| Compound | Space group | Case | Method | Remark | Result |
|---|---|---|---|---|---|
| gas-phase reaction PtCl2(tmeda) → PtCl2 + tmeda | - | tmeda: tetramethylethylenediamine | a collision-limit estimate on PBE0-D3(BJ) | not checked against measurements; spin-orbit coupling is treated only roughly | log10 of the upper-bound first-order rate constant (s⁻¹) in the high-pressure limit at 200 °C -12.9; log10 of the upper-bound first-order rate constant (s⁻¹) in the high-pressure limit at 300 °C -7.3; log10 of the upper-bound first-order rate constant (s⁻¹) in the high-pressure limit at 400 °C -3.3 |
| isolated system of one neutral gallium atom and one neutral osmium atom | - | lowest electronic state found, spin-unrestricted | scalar-relativistic LDA | unlike r2SCAN's | net number of unpaired spins at a separation of 1.4 Å 1; net number of unpaired spins at a separation of 1.5 Å 1 |
| isolated system of one neutral sodium atom and one neutral arsenic atom | - | lowest electronic state found, head-on collision, by centre-of-mass energy | scalar-relativistic ωB97M-V | not checked against measurements | distance of closest approach at 1 eV 1.987 Å; distance of closest approach at 3 eV 1.798 Å; distance of closest approach at 10 eV 1.467 Å; distance of closest approach at 30 eV 1.159 Å; distance of closest approach at 100 eV 0.886 Å; distance of closest approach at 300 eV 0.671 Å |
| low quartz (silicon(IV) oxide) | - | hydrogen–zirconium complex (H_{i}–Zr_{Si}), charge +1, atom: Zr with 4 O at 1.91 to 2.13 Å, part of the defect | r²SCAN | - | ground-state Bader charge of Zr 2.63 e |
| aqueous cleavage of the Si-O bond of Si(OH)2-O in the ring Si(OH)2O(SiH2O)4 (a cluster model of SiO2) by acid hydrolysis with H3O⁺ | - | 3 further explicit waters, etchant at 1 mol/L, associative path | LC-ωPBE-D3(BJ)/SMD//B3LYP-D4 | this method missed its lab check; the change with temperature is unreliable; probably too high, as the hydronium must stay beside the bond | log10 of the reaction rate per bond in 1/s from the Eyring equation at 80 °C with 1 M etchant -1.4; log10 of the reaction rate per bond in 1/s from the Eyring equation at 160 °C with 1 M etchant -0.8 |
| the gas-phase reaction RhCp(CO)(py) → RhCp(py) + CO | - | py: pyridine | ωB97M-V//PBE0-D3(BJ) | not checked against measurements | bond dissociation enthalpy, ΔH_298 119.7 kJ mol⁻¹; reaction free energy at 298 K and 1 bar 80 kJ mol⁻¹; reaction free energy at 500 K and 1 bar 50 kJ mol⁻¹; reaction free energy at 700 K and 1 bar 21 kJ mol⁻¹ |
| monoclinic ZrO2 | P21/c | Sb on Zr's site, charge +1, atom: Zr with 7 O at 2.04 to 2.26 Å, 3.9 Å from the defect | r2SCAN ΔSCF | such values missed their lab check, which had only other elements | Zr 3d BE shift vs. pristine crystal 0.33 eV; initial-state contribution to the Zr 3d core-level shift relative to the perfect crystal 0.35 eV; final-state term of the Zr 3d CLS (referenced to the defect-free bulk) -0.02 eV |
| amorphous 3:1:2 indium-gallium-zinc oxide | - | O atom (bonded to 2 In and 1 Zn; 2.85 Å from the defect) at an O vacancy (charge 0; the missing O was bonded to 1 In, 1 Ga and 2 Zn; nearest metals In at 1.4 Å, Zn at 1.8 Å, Zn at 2.6 Å, Ga at 3.0 Å and Ga at 3.6 Å) | r²SCAN | such values missed their lab check; a learned potential made the glass | C_Q(¹⁷O) 5.55 MHz; EFG asymmetry parameter η 0.64 |